Task: estimate the PBE+D3(BJ) result for Mo1 S3 Se1 W1 [P3m1] ((1+1) SL).
Answer: orientationally averaged effective hole mass (harmonic average) 0.727 mₑ

Q: What does GGA-PBEsol give for Ge1 O8 Si1 Sn2 [I-4] (remark: doubtful)?
A: The orientationally averaged effective hole mass (harmonic average) is 8.650 mₑ.

Q: What does rev-vdW-DF2 give for Ge3 S2 Sn1 Te2 [Pm]?
A: The orientationally averaged effective hole mass (harmonic average) is 0.733 mₑ.

Task: estimate the GGA-PBE result for Ca1 Cl1 N1 Sr1 [R3m] (remark: doubtful).
Answer: orientationally averaged effective hole mass (harmonic average) 2.691 mₑ

Q: What does GGA-PBEsol give for Cd3STeSe [Pmm2] (2 + 2 superlattice)?
A: The orientationally averaged effective hole mass (harmonic average) is 0.233 mₑ.

Q: What does GLLB-SC give for SnC [P63mc]?
A: The orientationally averaged effective hole mass (harmonic average) is 0.195 mₑ.

Task: estimate the MS2 result for Ba1 Hf2 O6 Sr1 [Fm-3m] (remark: doubtful).
Answer: orientationally averaged effective hole mass (harmonic average) 1.234 mₑ

Task: estimate the GGA-PBE result for Cd2 S2 Te1 Zn1 [Imm2] (remark: doubtful).
Answer: orientationally averaged effective hole mass (harmonic average) 0.197 mₑ

Q: What does GGA-PBE give for O3 Sc1 Y1 [P6_3/mmc] (remark: doubtful)?
A: The orientationally averaged effective hole mass (harmonic average) is 1.411 mₑ.

Task: estimate the GGA-PBE result for PbHfO3 [P4mm].
Answer: orientationally averaged effective hole mass (harmonic average) 0.537 mₑ

Task: estimate the GGA-PBEsol result for NaAgCl2 [Pmmm] (3 + 3 superlattice) (remark: doubtful).
Answer: orientationally averaged effective hole mass (harmonic average) 1.161 mₑ

Task: estimate the GGA-PBE result for Al1 Ga1 N2 [P-6m2] ((3+3) SL).
Answer: orientationally averaged effective hole mass (harmonic average) 0.509 mₑ